Calculated properties

Compound	Symmetry	System	Method	Remark	Result
SnMg7	No. 139	Bi dopant on a Sn site, substitution level 1/9	HSE06	-	mean density of states in a window of roughly ±0.4 eV centred on EF 0.343 states/eV per atom
Au7Pd	No. 225	Ni dopant on a Pd site, substitution level 1/4	r2SCAN	-	mean density of states in a window of roughly ±0.4 eV centred on EF 0.328 states/eV per atom
Ti5S4	No. 87	Se dopant on a S site, substitution level 1/12	SOGGA	-	mean density of states in a window of roughly ±0.4 eV centred on EF 0.756 states/eV per atom
GaV2C	No. 160	-	r2SCAN	-	mean density of states in a window of roughly ±0.4 eV centred on EF 0.523 states/eV per atom
IrNi2RuCu2	C2/m	-	PBEsol	-	mean density of states in a window of roughly ±0.4 eV centred on EF 1.080 states/eV per atom; formation energy referenced to the P-3m1 phases of IrNi3Cu2 and IrRu3Cu2 21.27 meV/atom
MoHfN2	No. 149	-	PBEsol	-	mean density of states in a window of roughly ±0.4 eV centred on EF 0.314 states/eV per atom
Sn2Pt4YCa	No. 187	Ag dopant on a Pt site (next to 3 Ca, 4 Pt, 3 Sn and 1 Y), substitution level 1/16	r2SCAN	-	mean density of states in a window of roughly ±0.4 eV centred on EF 0.444 states/eV per atom
Al3AgCo	No. 156	Ga dopant on an Al site (8-fold site), substitution level 1/18	GAM	-	mean density of states in a window of roughly ±0.4 eV centred on EF 0.361 states/eV per atom
ScSbSeTe2	No. 12	neutral Te on the Se site (next to 6 Sb), cell size N_atoms = 30	rVV10	doubtful: it relaxed to a cell whose proportions differ from the given one's by over 8%	mean density of states in a window of roughly ±0.4 eV centred on EF 0.237 states/eV per atom
Ti2CaO4	No. 63	Pd dopant on a Ti site, substitution level 1/12	HSE06	doubtful: the cell isn't fully relaxed	mean density of states in a window of roughly ±0.4 eV centred on EF 0.093 states/eV per atom
Nb7SrO9	No. 123	-	r2SCAN	-	mean density of states in a window of roughly ±0.4 eV centred on EF 0.253 states/eV per atom
RuI3	No. 193	neutral O at an interstitial site, cell size N_atoms = 24	HSE06+D3(BJ)	doubtful: the cells may differ in a second way, such as a distortion that only some of them made, so their differences needn't come from the stated change	mean density of states in a window of roughly ±0.4 eV centred on EF 0.088 states/eV per atom